Calculated properties

We ran HSE06@PBE on GeO4Si (P2_12_12, no. 18) ((100) in-plane biaxial strain of +1.2%) and found that its theoretical band gap is 4.87 eV.
We ran DFT-PBE on Cd2GeLi (F-43m, no. 216) (in the Mg2LiGe lattice) and found that its theoretical band gap is 0.00 eV.
We ran DFT-PBEsol on BaBiNaNbO6 (F-43m, no. 216) (P = 16 GPa) and found that its theoretical band gap is 0.00 eV.
When SeZn (P6_3mc, no. 186) (in the ZnS lattice) is calculated with PBE+D3, the theoretical band gap is 2.02 eV. When unstrained SeZn (wurtzite, P63mc) is measured, the band gap is 2.83 eV.
We ran HSE06@PBE on a sheet of SnGeSeTe (+1.6% uniaxial strain along a shortest lattice vector, other dimensions held) and found that its theoretical band gap is 0.98 eV.
We ran WC on Fe3SSe2 (P6_3/mmc, no. 194) and found that its theoretical band gap is 0.00 eV.
We ran DFT-r2SCAN on CoRuSi2V2 (Pmn2_1, no. 31) and found that its theoretical band gap is 0.00 eV.
When Cu3SbS4 (I-43m) (on the lattice of Na3SbS4) is calculated with DFT (LDA), the theoretical band gap is 0.00 eV. Experimentally, unstrained Cu3SbS4 (famatinite, I-42m) has a band gap of 0.74 eV (298 K).
We ran GW (G0W0 from PBEsol) on PbFCl-type ClLaO and found that its theoretical band gap is 6.80 eV.
When O2Ti (P3_221, no. 154) (uniaxially strained by -1.6% along [1-100]) is calculated with DFT-HSE06, the theoretical band gap is 5.05 eV. Measurements on unstrained O2Ti (phase not stated) find a band gap of 3.2 eV (bulk).
We ran LDA+SOC on ZrCd2 (I4/mmm) (on the lattice of ZrAg2) and found that its theoretical band gap is 0.00 eV.
We ran DFT (LDA) on CdLi2Sb (Fm-3m, no. 225) and found that its theoretical band gap is 0.00 eV.
When CuInSe2 (Pmn21) is calculated with PBE+D3(BJ)+U, the theoretical band gap is 0.00 eV. Experimentally, CuInSe2 (tetragonal, I-42d) has a band gap of 1.01 eV (direct).
When Ga3AlSb2As2 (Pmm2) (+3% biaxial strain in the (100) plane) is calculated with DFT (LDA), the theoretical band gap is 0.00 eV.
When SSeSn2 (Pmn2_1, no. 31) is calculated with DFT (LDA), the theoretical band gap is 0.47 eV.
When tetragonal GeO2 is calculated with DFT-PBE (remark: doubtful), the theoretical band gap is 1.37 eV. Experiment gives GeO2 (P42/mnm) a band gap of 4.68 eV (rutile).
We ran DFT-PBE on SiO2 (Fd-3m) and found that its theoretical band gap is 5.92 eV. As measured, SiO2 (α-quartz, P3121) has a band gap of 8.9 eV.
We ran HSE06@PBE on SrCaZr2O6 (Imm2) and found that its theoretical band gap is 5.61 eV.
When cubic O2Th ((001) in-plane biaxial strain of +2%) is calculated with r2SCANh+SOC, the theoretical band gap is 5.67 eV. In experiments on unstrained O2Th (Fm-3m), the band gap is 5.75 eV.
When ZrCo6Ge3Si3 (P-6m2) is calculated with PW91, the theoretical band gap is 0.00 eV.
We ran PBE+D3(BJ) on C2GeSi3 (P3m1, no. 156) and found that its theoretical band gap is 0.00 eV.
We ran GW (G0W0 from PBE) on zinc-blende ScN (F-43m) and found that its theoretical band gap is 3.45 eV. In experiments on ScN (Fm-3m), the band gap is 0.9 eV.
We ran DFT-PBEsol on Mg2O6SiSn (R3, no. 146) (uniaxially strained by +1.5% along [0001]) and found that its theoretical band gap is 3.52 eV.
When SeTeZn2 (P-4m2, no. 115) is calculated with PBE0, the theoretical band gap is 2.64 eV. Measurements on ZnSe0.5Te0.5 (alloy, F-43m) find a band gap of 2.12 eV.